Relaxed structures from a DFT study of a neutral S atom on Si's site in clean Si(001)-2×1, calculated in a cell of four dimers

They can include metastable forms and reference structures, such as a clean host or a free molecule. Learned potentials proposed many of the starting structures, and made any amorphous part.

A slab (H16SSi111), relaxed in r2SCAN+rVV10 with the first 32 atoms held:
128
Lattice="10.8716 0 0 0 10.8716 0 0 0 32.5" pbc="T T F"
H 3.276 0.558 6
H 8.711 0.558 6
H 4.878 2.16 6
H 10.314 2.16 6
H 0.558 3.276 6
H 5.994 3.276 6
H 2.16 4.878 6
H 7.596 4.878 6
H 3.276 5.994 6
H 8.711 5.994 6
H 4.878 7.596 6
H 10.314 7.596 6
H 0.558 8.711 6
H 5.994 8.711 6
H 2.16 10.314 6
H 7.596 10.314 6
Si 4.077 1.359 6.968
Si 9.513 1.359 6.968
Si 1.359 4.077 6.968
Si 6.795 4.077 6.968
Si 4.077 6.795 6.968
Si 9.513 6.795 6.968
Si 1.359 9.513 6.968
Si 6.795 9.513 6.968
Si 0 0 8.327
Si 5.436 0 8.327
Si 2.718 2.718 8.327
Si 8.154 2.718 8.327
Si 0 5.436 8.327
Si 5.436 5.436 8.327
Si 2.718 8.154 8.327
Si 8.154 8.154 8.327
Si 1.359 1.359 9.68
Si 6.795 1.359 9.687
Si 4.077 4.077 9.687
Si 9.512 4.077 9.68
Si 1.359 6.795 9.687
Si 6.795 6.794 9.68
Si 4.076 9.513 9.68
Si 9.513 9.513 9.687
Si 2.718 0 11.035
Si 8.154 0 11.047
Si 0 2.718 11.034
Si 5.436 2.719 11.048
Si 2.718 5.436 11.048
Si 8.152 5.435 11.036
Si 0 8.154 11.049
Si 5.436 8.153 11.034
Si 4.072 1.354 12.399
Si 9.519 1.364 12.399
Si 1.353 4.072 12.398
Si 6.799 4.082 12.403
Si 4.083 6.801 12.399
Si 9.506 6.789 12.399
Si 1.365 9.519 12.401
Si 6.79 9.507 12.397
Si 0.007 0.008 13.76
Si 2.708 2.709 13.757
Si 8.165 2.725 13.759
Si 5.441 5.444 13.761
Si 10.864 5.429 13.756
Si 8.143 8.144 13.757
Si 2.729 8.164 13.758
Si 5.43 10.864 13.756
Si 1.36 1.358 15.142
Si 6.799 1.355 15.092
Si 4.07 4.077 15.093
Si 9.515 4.077 15.141
Si 1.359 6.798 15.088
Si 6.793 6.796 15.142
Si 4.081 9.517 15.141
Si 9.511 9.509 15.092
Si 5.435 2.716 16.431
Si 2.71 5.439 16.442
Si 0.002 8.154 16.438
Si 8.155 10.865 16.446
Si 2.72 0.001 16.511
Si 0.003 2.719 16.512
Si 8.156 5.438 16.507
Si 5.436 8.157 16.512
Si 9.496 1.326 17.832
Si 4.106 1.39 17.832
Si 1.379 4.108 17.842
Si 6.765 4.051 17.819
Si 4.04 6.778 17.829
Si 9.545 6.819 17.831
Si 1.336 9.486 17.833
Si 6.824 9.532 17.846
Si 5.454 0.026 19.194
Si 8.11 2.675 19.171
Si 2.761 2.763 19.19
Si 5.398 5.408 19.168
Si 0.025 5.473 19.21
Si 2.667 8.111 19.201
Si 8.214 8.187 19.201
Si 10.854 10.84 19.198
Si 1.374 1.376 20.448
Si 9.504 4.042 20.443
Si 6.78 6.803 20.427
Si 4.066 9.501 20.452
Si 6.817 1.333 20.637
Si 4.056 4.13 20.645
Si 1.355 6.783 20.677
Si 9.538 9.517 20.662
Si 8.177 5.465 21.724
Si 2.739 0.024 21.782
Si 0.023 2.729 21.783
Si 5.414 8.13 21.768
Si 5.411 2.705 21.96
Si 8.185 0.004 22.055
Si 2.722 5.462 22.105
Si 0.007 8.154 22.076
S 6.872 4.185 23.088
Si 3.949 1.397 23.348
Si 9.511 1.537 23.297
Si 1.316 3.96 23.302
Si 9.408 6.707 23.315
Si 4.219 6.861 23.317
Si 6.765 9.403 23.254
Si 1.526 9.53 23.329
Si 0.705 0.739 24.037
Si 4.728 10.181 24.035
Si 10.235 4.777 24.315
Si 7.479 7.478 24.395
Si 2.262 2.317 24.736
Si 8.454 3.199 24.714
Si 5.844 5.725 24.715
Si 3.223 8.564 24.693
